Calculated properties

Task: estimate the hybrid DFT (HSE06) result for an O vacancy with added H and F near the interface of SiO2 on the polar faces of 4H-SiC (0.9 Å from interface 1 on the amorphous SiO2 side, Si-face (0001) 4H-SiC/SiO2 interface) (remark: one site in one model; its depth differs with its charge; this method missed its lab check).
Answer: Et − Ev (+2/0), 4H-SiC 1.24 eV

Q: What does r²SCAN on r²SCAN+rVV10 geometries give for the reaction Zn-O + NH3 → Zn-NH2 + H-O of one molecule with one Zn-O bond in non-crystalline ZnSnO3 (at one 2.01 Å bond chosen for a low-lying TS, where the attacked Zn has 4 O neighbors and the leaving O has 2 Sn and 1 Zn, at 98° and 132° to the bond) (remark: not checked against measurements; a learned potential made the glass; other bonds change too; the search is unsure in glasses with a metal; the energy may include a settling of the glass)?
A: The energy of the pre-reaction complex relative to the gas-phase molecule and the bare glass is 0.40 eV.

Task: estimate the PBEsol on HSE06 geometries result for a substitutional vanadium impurity at the silicon site paired with a hydrogen interstitial defect in 4H-silicon carbide (4H polytype, charge -1, spin 1/2, on the hexagonal site of Si, about Cs symmetry, nucleus: Si with 4 C at 1.87 to 1.92 Å and 1 H at 1.92 Å, 2.98 Å from the atom with the most spin, mean of 2 alike) (remark: a mean over unlike nuclei or directions).
Answer: atomic spin population (Voronoi partitioning) 0.009 electrons

Q: What does rev-vdW-DF2//r²SCAN+rVV10 give for the reaction Al-O-H* + Zr(NMe2)4 → Al-O-Zr(NMe2)3* + HNMe2 (next cycle's ligand exchange; following O-H* + AlMe3 → O-AlMe2* + CH4 and then O-AlMe2* + H2O → O-AlMe(OH)* + CH4 and then O-AlMe(OH)* + H2O → O-Al(OH)2* + CH4; the grafted Al is bonded to one O and one OH of the surface) on α-cristobalite SiO2(101) with 4.9 single silanols per nm² (1.63 nm² cell) (remark: not checked against measurements; includes a rearrangement of the surface; the starting surface has a lower form)?
A: The energy change on reactant adsorption (adsorbed minus separated) is -2.06 eV.

Q: What does DFT (r2SCAN) give for Fe on Ga's site next to a vacancy of N in wurtzite GaN [P63mc] (net spin 5 μB at charge +3 and 4 μB at charge +2, in a metastable form at charge +2) (remark: one charge would lose its carrier to a band; from an extrapolated curve; such values missed their lab check)?
A: The Franck–Condon energy EFC in final charge state +3, from the ground-state geometry of initial charge state +2 is 0.69 eV and the Huang–Rhys factor in charge state +3, starting from the geometry of charge state +2 is 32.

Task: estimate the HSE06-D3(BJ)//r²SCAN+rVV10 result for the reaction AlCl3(THF)2* + 3 H* (on O) → Al vacancy holding 3 H + AlCl3(THF)2(g) at a top Al atom (originally bonded to 3 O) on α-Al2O3 (0001), clean surface (1.37 nm² slab cell) (remark: not checked against measurements; a state may be metastable; crowded by its periodic images).
Answer: etch product desorption energy 3.18 eV

Q: What does a mean-field microkinetic model on rev-vdW-DF2 (worse than guessing on published processes) give for thermal ALD of Ru on Ru(10-15) from Ru(cymene)(chd), then N2H4 (doses: 10 Pa for 2 s then 100 Pa for 10 s, with 5 s purges, chd: 1,3-cyclohexadiene, cymene: p-cymene) (remark: this model missed its lab check; every site acts as a step edge in the model; the precursor already loosens a ligand as it lands; the model has no sink for the precursor's carbon, so any that stays limits growth; by-products leave only because the model's crowding weakens their binding; self-limited growth, with solid C favoured; not yet steady)?
A: The net Ru gain per ALD cycle at a substrate temperature of 300 °C is 26 atoms/nm².

Q: What does DFT (r2SCAN) give for O at a vacancy trap on the Si sublattice of Ti3SiC2 (titanium silicocarbide) [P63/mmc, no. 194] (O coordinated by 3 Ti, vacancy formation energy included, O from H2O releasing H2, removed Si referenced to elemental Si) (remark: not checked against measurements)?
A: The solution energy without ZPE correction is 0.45 eV and the E_sol (with ZPE) is 0.23 eV.

Task: estimate the LAK on r²SCAN geometries result for an O atom (bonded to 1 In, 2 Ga and 1 Zn; 3.95 Å from the defect) at interstitial H (charge -1; as a hydroxyl; nearest metals In at 2.6 Å, Ga at 2.8 Å, In at 2.9 Å, Ga at 3.0 Å and In at 3.1 Å) in amorphous In-Ga-Zn oxide (In:Ga:Zn = 2:3:1) (remark: such values missed their lab check; a learned potential made the glass; metals trap two of the electrons, and in HSE06 such forms are almost never as stable as charge +1; includes a lasting rearrangement of the glass).
Answer: ¹⁷O quadrupolar coupling constant C_Q -1.85 MHz

Task: estimate the rev-vdW-DF2 result for an ordered monolayer of the alkyne C6H10 (R-C≡CH → RCC* + ½ H2, R = butyl) on Pt(111) (clean surface) (5 molecules per square nanometre, with 1 in the computational cell) (remark: not checked against measurements).
Answer: monolayer formation energy per molecule from the uncoated substrate and the vapor (negative values favorable) -1.51 eV, reaction energy per unit area relative to the uncoated surface and gas-phase molecules (negative = favorable) -7.5 eV/nm² and φ (uncoated substrate) 5.99 eV

Task: estimate the PBE0-D3(BJ)/SMD//B3LYP-D4 with no outer waters result for the aqueous equilibrium [Zr(OH)2(H2O)6]²⁺ + C2H5NO2 ⇌ [Zr(C2H4NO2)(OH)(H2O)4]²⁺ + 3 H2O (ligand, in any protonation state: acetohydroxamate) (remark: not checked against measurements, and ωB97M-V/SMD's mean absolute error on binding constants is 9.3 log units).
Answer: logarithmic equilibrium constant log K at 25 °C 13.8

Q: What does DFT (r2SCAN) give for decohesion at a (111) layer of interstitial hydrogen atoms in Ir (iridium) [Fm-3m, no. 225] (hydrogen sheet concentration 5.21/nm², equivalent to 1 in every 3 primitive planar cells, neutral supercell, split at an interlayer distance of 2.22 Å and then relaxed, H on the exposed face)?
A: The work function φ (of the face with H) is 5.49 eV.

Task: estimate the DFT (PBEsol) result for the band of the antisymmetric Si-C stretch of CH3 bonded to Si (mixed with the rock of CH3 bonded to Si; one mode per cell) at the reacting site after the step SiMe3(NMe2) → SiMe3* + NMe2* on bare (111)-oriented Au (1.2 nm² per periodic cell) (remark: such values missed their lab check in r2SCAN+rVV10; the real surface's full reconstruction is left out; the product may have lower forms).
Answer: wave number (harmonic) 652 cm-1

Q: What does HSE06 ΔSCF on r²SCAN+rVV10 geometries give for a C atom (bonded to 3 H and C; one of 2 alike) of intact adsorbed iPrOH on pristine β-Ga2O3(010) (0.73 nm⁻² coverage) (remark: its lab check passed, but had no case like this; the surface is metastable, as it has a lower form)?
A: The binding energy Eb of the carbon 1s level with respect to the vacuum level of the surface without adsorbates (calibrated to one measured line) is 290.77 eV.

Q: What does r²SCAN molecular dynamics give for a knocked-on arsenic atom in AlAs (aluminum arsenide) [F-43m, no. 216] (PKA bonded to 4 Al, 144-atom supercell, 0 K, recoil along [-0.08 -1 -0.75], 33° from the direction to a bonded neighbor, impact parameter 0.6 Å relative to the As atom 4.0 Å ahead)?
A: The largest single-atom E_kin excluding the struck atom, following a recoil of 51.4 eV is 17.3 eV.

Task: estimate the binary-encounter-Bethe (BEB) theory on G0W0 levels//ωB97X-D3(BJ) result for gaseous P(OMe)3 (name: trimethoxyphosphine) (remark: not checked against measurements).
Answer: σ_ion (total, electron impact, 10 eV) 0.0840 Å², σ_ion (total, electron impact, 12 eV) 0.500 Å², σ_ion (total, electron impact, 15 eV) 1.92 Å², σ_ion (total, electron impact, 20 eV) 5.38 Å², σ_ion (total, electron impact, 30 eV) 10.9 Å² and σ_ion (total, electron impact, 50 eV) 15.9 Å²

Q: What does r²SCAN on HSE06 geometries give for the point defect Fe_Hf in HfSiO4 (hafnium orthosilicate) [I41/amd, no. 141] (charge -2, spin 2, about D2d symmetry, nucleus: Fe with 8 O at 2.16 to 2.39 Å, part of the defect and with the most spin) (remark: transition-metal guests' couplings missed their lab check; the orbital term is left out, and may be large)?
A: The A_iso(⁵⁷Fe) is -19.4 MHz and the ⁵⁷Fe dipolar hyperfine parameter A_dip (A∥ = A_iso + 2A_dip) is 5.44 MHz.

Task: estimate the LC-ωPBE-D3(BJ)/SMD//B3LYP-D4 with no outer waters and a literature proton hydration energy result for [Ta(HPO4)(OH)4(H2O)]⁻ = [TaO(HPO4)(OH)3(H2O)]²⁻ + H⁺ (aqueous) (ligand, in any protonation state: phosphate) (remark: the same calculation in ωB97M-V/SMD missed its lab check; the method's mean absolute error on like measurements is 4.1 log units).
Answer: acidity constant pK_a at 25 °C 8.1

Q: What does PBEsol on HSE06 geometries give for Si on Hf's site next to a vacancy of O in HfZrO4 [Pc] (polar orthorhombic phase, Hf and Zr in alternate (001) planes, charge +1, spin 1/2, on the O site with 2 Hf and 2 Zr at a mean 2.19 Å, about C1 symmetry, nucleus: Hf with 7 O at 2.07 to 2.26 Å, 3.77 Å from the atom with the most spin) (remark: hardly checked against measurements for such a metal; this charge is never the stable one; the isotropic part lacks core polarization)?
A: The isotropic hyperfine coupling constant of ¹⁷⁷Hf is 12.8 MHz and the axial part (A∥ − A_iso)/2 of the ¹⁷⁷Hf hyperfine tensor is 0.53 MHz.

Task: estimate the r²SCAN+rVV10//rev-vdW-DF2 result for CH3CCH* → CH2CCH* + H* on θ-CuAl2(101) (Al/Cu-terminated) (remark: not checked against measurements).
Answer: reaction energy with each species adsorbed separately 0.24 eV

Q: What does RPBE give for Si on an Al site at the Al-terminated θ-CuAl2(001)/N-terminated WC-type TaN(0001) coincidence interface (solute coverage 1 atom per 1.08 nm², 3:15 coincidence cell, 15° rotation, TaN strained 0.1% and -3.7%) (remark: the same calculation in r2SCAN missed its lab check; an idealized interface, with no sites tried inside the TaN; may depend strongly on the coverage; the conductor would break within itself first; the fracture surfaces are metastable)?
A: The solute-induced change in the work of separation per solute atom in the Rice-Wang model, solute on the CuAl2 side after fracture (negative = embrittling) is -0.20 eV.

Task: estimate the PBEsol on HSE06 geometries result for the (Zr_Al–Zr_Al) defect complex in wurtzite aluminum nitride (charge +1, spin 1/2, about Cs symmetry, nucleus: Zr with 4 N at 2.04 to 2.09 Å, part of the defect and with the most spin, mean of 2 alike) (remark: hardly checked against measurements for such a metal; much of the isotropic part may be the PAW potential's error; the isotropic part is numerically unsure by about 3 MHz; the orbital term is left out, and may be large; the isotropic part lacks core polarization).
Answer: a_iso(⁹¹Zr) -6.81 MHz

Q: What does PBEsol on HSE06 geometries give for the (Mg_Hf–V_O) defect complex in ferroelectric orthorhombic hafnia (charge +1, spin 1/2, on the O site with 3 Hf at a mean 2.10 Å, about C1 symmetry, nucleus: Hf with 7 O at 2.04 to 2.24 Å, 2.24 Å from the atom with the most spin) (remark: this charge is never the stable one; the electron may be partly the host's own; the isotropic part lacks core polarization)?
A: The isotropic hyperfine coupling constant of ¹⁷⁷Hf is -12.8 MHz and the axial part (A∥ − A_iso)/2 of the ¹⁷⁷Hf hyperfine tensor is -0.42 MHz.

Q: What does hybrid DFT (HSE06) give for an As-site vacancy near the interface of Al2O3 atop As-terminated In0.5Ga0.5As(001) (3.8 Å into the In0.5Ga0.5As from interface 1, the upper As-terminated (001) face of In0.5Ga0.5As against Al2O3, at a site bonded to 2 Ga + 2 In, Fermi level at the VBM of In0.5Ga0.5As, against grey As) (remark: one site in one model; includes a wider rearrangement of the stack; not checked against measurements)?
A: The E^f (q = +1) is 2.13 eV and the E^f (q = 0) is 2.72 eV.

Q: What does DFT (r2SCAN) give for a Ga atom (bonded to 4 O; 2.52 Å from the defect) at an O vacancy (charge +2; the missing O was bonded to 2 Ga and 1 Zn; nearest metals Ga at 2.3 Å, Ga at 2.5 Å, Ga at 2.6 Å, Zn at 3.1 Å and Ga at 3.4 Å) in amorphous Ga-Zn oxide (Ga:Zn = 2:1) (remark: not checked against measurements; a learned potential made the glass; without the cell's charged background, about 0.2 eV higher per unit of positive charge; with the core hole its sign may differ)?
A: The initial-state contribution to the Ga 1s binding energy shift from the average over Ga atoms in the defect-free film is 0.28 eV and the initial-state Ga 1s core-level binding energy shift relative to the same atom in the defect-free structure is 0.12 eV.

Task: estimate the binary-encounter-Bethe (BEB) theory on Hartree-Fock orbitals with an ωB97M-V threshold result for gaseous ZnEtF (name: ethylfluorozinc) (remark: this method missed its lab check).
Answer: peak electron-impact total ionization cross section (TICS) 8.86 Å²

Q: What does DD-RSH-CAM give for a substitutional vanadium impurity at the aluminum site in ordered In0.5Al0.5P [P-4m2, no. 115] (remark: less sure for a partly filled d or f shell; this method missed its lab check)?
A: The acceptor ionization energy (0/-) is 1.45 eV and the (0/-) charge transition level below the CBM is 0.92 eV.

Task: estimate the rev-vdW-DF2 result for Co/Si-terminated CoSi2(110) with adsorbed CH2C(C)NCCHN.
Answer: smallest bond length between C of the adsorbate and Si of the surface 1.85 Å, smallest bond length between C of the adsorbate and Co of the surface 1.92 Å, smallest bond length between N of the adsorbate and Si of the surface 1.75 Å, smallest bond length between N of the adsorbate and Co of the surface 1.91 Å, length of the longest C-C bond within the adsorbed species 1.49 Å and largest C-N bond length inside the adsorbate 1.42 Å

Q: What does PBEsol ΔSCF on r²SCAN+rVV10 geometries give for an F atom (in C4F6; bonded to C; F-C 1.34 Å; one of 3 alike) of reacted hexafluorobutadiene (rearranged) on clean anatase TiO2(101) (0.86 nm⁻² coverage) (remark: its lab check passed, but had no case like this; other products may be lower)?
A: The binding energy Eb of the fluorine 1s level with respect to the vacuum level of the surface without adsorbates (calibrated to one measured line) is 693.40 eV.

Q: What does DFT (r2SCAN) give for the point defect Fe_Be in bromellite (beryllia)?
A: The unpaired electron count at charge +2 is 4, the unpaired electron count at charge +1 is 5, the unpaired electron count at charge 0 is 4, the unpaired electron count at charge -1 is 3, the unpaired electron count at charge -2 is 2 and the unpaired electron count at charge -3 is 1.

Q: What does DFT (r2SCAN) give for (Be, Hf) co-doped layered hexagonal AlN with 25% Be and 25% Hf on the cation sites, layers held flat (zero stress, one Al24Be12Hf12N48 special quasirandom structure (SQS)) (remark: not checked against measurements)?
A: The unit-cell parameter a is 3.333 Å and the c-axis length is 4.381 Å.

Q: What does DFT (r2SCAN) give for the (Be_In–P_In) defect complex in zinc-blende indium(III) phosphide [F-43m, no. 216] (charge -1, Cs symmetry, local vibrational mode: the 2nd highest of 13 found about its light atoms) (remark: further local modes may be missing; the cell may be too small)?
A: The fraction of the mode's kinetic energy localized on the defect's Be atom is 0.81, the mode KE fraction on one P at 2.24 Å from defect Be (higher of 2 values) is 0.08, the mode KE fraction on one P at 2.26 Å from defect Be (higher of 2 values) is 0.04, the fraction of the mode's kinetic energy on a P atom 2.26 Å from the defect's Be atom (smaller fraction of 2 such atoms) is 0.03, the fraction of the mode's kinetic energy on a P atom 2.24 Å from the defect's Be atom (smaller fraction of 2 such atoms) is 0.03 and the vibration angle of the defect's Be atom from a ⟨100⟩ direction is 13 °.